First-principles data

lisiguangite (BiCuPtS$_{3}$), (0 0 1) face, terminated by Cu over 2 S, from the bulk band edges by r2SCAN -> electron affinity χ 4.4 eV
(1 1 0)-oriented Zn$_{2}$Ge$_{3}$O$_{8}$ surface (P4$_{3}$32, no. 212), terminated by half a layer of Ge$_{4}$O$_{4}$ over 2 O, from the bulk band edges by HSE06 -> electron affinity χ 3.9 eV
(1 1 0)-oriented Cd$_{4}$OS$_{3}$ surface (Pmn2$_{1}$, no. 31), terminated by CdO over Cd, from the bulk band edges by r2SCAN -> electron affinity χ 4.8 eV
(0 1 1)-oriented CoC$_{8}$O$_{4}$F$_{4}$·4H$_{2}$O surface (P$\bar{1}$, no. 2), terminated by F over H, from the bulk band edges by r²SCAN+U+rVV10 -> electron affinity χ 3.3 eV
(1 0 0)-oriented YCu$_{7}$O$_{12}$ surface (Im$\bar{3}$, no. 204), terminated by half a layer of Cu over 2 O, from the bulk band edges by HSE06 -> electron affinity χ 5.9 eV
MnO(SO$_{4}$) (C2/c, no. 15), (1 1 $\bar{1}$) face, terminated by O over O and O, from the bulk band edges by r²SCAN+U -> electron affinity χ 7.5 eV
Ca2ScSbO6 (P21/c), (001) surface, ending in Ca2O2 over 2 O, from the bulk band edges by HSE06 -> electron affinity χ 0.0 eV
(0 0 1)-oriented Ba$_{2}$Al$_{6}$O$_{11}$ surface (Pnnm, no. 58), terminated by 2 O (out of AlO$_{4}$) over 2 Al, from the bulk band edges by HSE06 -> electron affinity χ 1.2 eV
(1 1 1)-oriented BaSeF surface (C2/m, no. 12), terminated by Se over F, from the bulk band edges by HSE06 -> electron affinity χ 2.0 eV
Ca2Sn2S5 (Cmc21), (100) surface, ending in Ca2Sn2S5 over Ca2Sn2S5, from the bulk band edges by HSE06 -> electron affinity χ 3.8 eV
(1 1 0)-oriented SrAl$_{4}$O$_{7}$ surface (C2/c, no. 15), terminated by AlO over O, from the bulk band edges by HSE06 -> electron affinity χ 1.2 eV
(0 1 1)-oriented CaSn$_{2}$F$_{6}$ surface (P$\bar{1}$, no. 2), terminated by SnF over F, F and CaF, from the bulk band edges by HSE06 -> electron affinity χ 2.6 eV
(1 0 1)-oriented AgMg$_{2}$GaS$_{4}$ surface (I$\bar{4}$2m, no. 121), terminated by half a layer of Ag over S, from the bulk band edges by HSE06 -> electron affinity χ 3.4 eV
(1 0 0)-oriented NiP$_{4}$O$_{11}$ surface (P2$_{1}$/c, no. 14), terminated by O over P, from the bulk band edges by r²SCAN+U -> electron affinity χ 3.9 eV
SrYAgSe3 (Cmcm), (011) surface, ending in Ag over Se, from the bulk band edges by r²SCAN+rVV10 -> electron affinity χ 3.8 eV
(0 1 0)-oriented C$_{10}$H$_{8}$CdCl$_{2}$N$_{2}$ surface (Pban, no. 50), terminated by 2 H over 2 H and Cl, from the bulk band edges by HSE06 -> electron affinity χ 3.0 eV